DFT results

| Formula | Theory | Remark | Barrier height Φ_Bn [eV] | Barrier height Φ_Bp [eV] |
|---|---|---|---|---|
| TiAl on CdSe(0001) | r²SCAN with HSE06 band edges | this method failed a lab check: a barrier's change between two contacts on one III–V crystal; this method failed a lab check: a barrier's change between two nitrides or other such compounds on Si or Ge | -0.247 | 1.66 |
| 1L-MoTe₂/NbS₂ | r²SCAN+rVV10 with HSE06 band edges | this method failed a lab check: a barrier's change between two contacts, against spectra | 1.40 | -0.0225 |
| Sr₂Nb₅O₉(001) (P4/mmm)/NaBr(100) (Fm-3m) Schottky contact, lattice match 2 | r²SCAN+rVV10 with HSE06 band edges | this method failed a lab check: a barrier's change between two metals on one substrate | 1.72 | 3.62 |
| Pd₇Se₄(100) (P2₁2₁2)/ZnS(100) (F-43m) Schottky contact | r²SCAN+rVV10 with HSE06 band edges | this method failed a lab check: a barrier's change between two metals on one substrate | 2.01 | 1.40 |
| monolayer WSi2N4 on Sc(0001) | r²SCAN+rVV10 with HSE06 band edges | this method failed a lab check: a barrier's change between two contacts, against spectra | 0.00837 | 2.69 |
| TaB(010) (Cmcm)/BP(100) (F-43m) Schottky contact | r²SCAN+rVV10 with HSE06 band edges | this method failed a lab check: a barrier's change between two metals on one substrate | 0.601 | 1.35 |
| PtSi on InAs(001) | r²SCAN with HSE06 band edges | this method failed a lab check: a barrier's change between two contacts on one III–V crystal; this method failed a lab check: a barrier's change between two nitrides or other such compounds on Si or Ge | -0.379 | 0.629 |
| Fm-3m YP(100) on Fm-3m BaO(100) | r²SCAN+rVV10 with HSE06 band edges | this method failed a lab check: a barrier's change between two metals on one substrate | 0.226 | 3.00 |